DFT results

[GGA-PBE] ordered Hf₀.₅Zr₀.₅S₂, isolated sheet, biaxially strained in plane by +0.75%: E_vac − E_VBM = 6.4 eV
[DFT-LDA] AgCrP₂Se₆, isolated sheet, +3.6% in-plane uniaxial strain perpendicular to the shortest lattice vector: E_vac − E_VBM = 5.5 eV